First-principles data

Q: What does r²SCAN give for Lu2MgO6Rh in R-3?
A: The lowest optical phonon at the zone centre (negative if imaginary) is 101.6 cm⁻¹.

Task: estimate the PET-OMat-S (machine-learned potential) result for AlZn3 in R-3m (+3% biaxial strain in the (0001) plane).
Answer: lowest optical phonon at the zone centre (negative if imaginary) 82.83 cm⁻¹

Task: estimate the HSE06 result for Mg3Ca in Pm-3m (on the lattice of Mg3Y).
Answer: lowest optical phonon at the zone centre (negative if imaginary) 153.5 cm⁻¹

Q: What does HSE06 give for FePd3 in I4/mmm?
A: The lowest optical phonon at the zone centre (negative if imaginary) is 131.4 cm⁻¹.

Q: What does HSEsol give for rock-salt scandium monosulfide in Fm-3m (+1.2% uniaxial strain along [110])?
A: The lowest optical phonon at the zone centre (negative if imaginary) is 337.1 cm⁻¹.

Task: estimate the SevenNet-0 (machine-learned potential) result for O2SnSr in Pmmn.
Answer: lowest optical phonon at the zone centre (negative if imaginary) 31.56 cm⁻¹

Task: estimate the SevenNet-l3i5 (machine-learned potential) result for Cs2SrMgBi2 in P-4m2.
Answer: lowest optical phonon at the zone centre (negative if imaginary) 23.64 cm⁻¹

Q: What does PET-OMat-S (machine-learned potential) give for Hf2Sn in Cmmm (+2% biaxial strain in the (100) plane, other dimensions held)?
A: The lowest optical phonon at the zone centre (negative if imaginary) is 77.68 cm⁻¹.

Q: What does HSE06 give for Ag2CdSSe3Si in Cm (+2% biaxial strain in the (001) plane, other dimensions held)?
A: The lowest optical phonon at the zone centre (negative if imaginary) is 38.96 cm⁻¹.

Q: What does PET-MAD-S 1.6 (machine-learned potential) give for BaIn2Mg2 in I4/mmm (on the lattice of BaMg2Au2)?
A: The lowest optical phonon at the zone centre (negative if imaginary) is 87.03 cm⁻¹.

Task: estimate the r²SCAN result for Ni2PdSn4 in R-3m.
Answer: lowest optical phonon at the zone centre (negative if imaginary) 81.58 cm⁻¹

Task: estimate the HSE06 result for AsScTe in P4/nmm.
Answer: lowest optical phonon at the zone centre (negative if imaginary) -68.19 cm⁻¹